Simulation summary

InP [P63/mmc], at 2 GPa / mBEEF / density of electronic states g(E) within roughly 0.2 eV on either side of the Fermi level: 0.291 states/eV per atom / avg. Fermi velocity v_F: 5.918 10⁵ m/s
intermetallic MgPd₅ [No. 189] / DFT-PBEsol / density of electronic states g(E) within roughly 0.2 eV on either side of the Fermi level: 1.256 states/eV per atom
tin dioxide (SnO₂) [No. 14] / DD-r²SCANH / calculated electronic band gap: 3.58 eV [lab value: SnO2 (rutile, P42/mnm): band gap = 3.62 eV (298 K)]
sodium silver selenide (NaAgSe) [No. 194] / PET-MAD-S 1.6 (machine-learned potential) / bulk modulus: 34 GPa
calcium tin phosphide (Ca₂SnP₂) [No. 36] / PET-MAD-S 1.6 (machine-learned potential) / highest zone-center phonon frequency of the computed cell: 311.3 cm^-1
Cd2Zn2S3Se [Cmm2], +2.4% uniaxial strain along [010] / DFT (LDA) / V/N: 22.3 Å³ per atom
LuIn2Al [P4/mmm] / HSE12s / density of electronic states g(E) within roughly 0.2 eV on either side of the Fermi level: 0.491 states/eV per atom / Voigt–Reuss–Hill shear modulus: 35.60 GPa / Hill-averaged Young's modulus: 90.08 GPa / stiffness matrix element C11: 116.3 GPa / stiffness matrix element C12: 37.59 GPa / stiffness matrix element C13: 40.39 GPa
actinium lanthanum thallium selenide (AcLaTl₂Se₄) [No. 10] / HSE12s / V/N: 33.5 Å³ per atom
intermetallic Mn₂FeNi [No. 25], at 2 GPa / LAK / V/N: 10.6 Å³ per atom
GaSiSb [No. 164], on the lattice of GaGeSb / SevenNet-l3i5 (machine-learned potential) / lowest q = 0 optical phonon frequency ν_opt (minus sign if imaginary): 43.37 cm^-1
In2Bi2Se5 [P-3m1] / HSE06+D3(BJ) / formation energy from the elements: -0.45 eV/atom
La₂Cr₂O₃Se₂ [No. 139] / WC (remark: not the ground state) / net magnetization: 0.88 μB/atom
intermetallic TiLi₂ [No. 191] / BEEF-vdW / formation energy from the elements: 0.35 eV/atom
intermetallic ScPtCo₄ [No. 216] / DFT-PBEsol / density of electronic states g(E) within roughly 0.2 eV on either side of the Fermi level: 1.246 states/eV per atom / spin polarisation near the Fermi level: -76.36 % / Voigt–Reuss–Hill shear modulus: 83.15 GPa / Hill-averaged Young's modulus: 219.5 GPa / stiffness matrix element C11: 301.9 GPa / stiffness matrix element C12: 154.0 GPa
intermetallic NiAuIn₂ [No. 164] / DFT-PBEsol / density of electronic states g(E) within roughly 0.4 eV on either side of the Fermi level: 0.447 states/eV per atom
Nb3Au [Pm-3n], -1.5% biaxial strain in the (111) plane / DFT (LDA) / density of electronic states g(E) within roughly 0.2 eV on either side of the Fermi level: 1.331 states/eV per atom / ΔE vs. the undeformed cell: 5.251 meV per atom / avg. in-plane stress (+ = tension): -3.461 GPa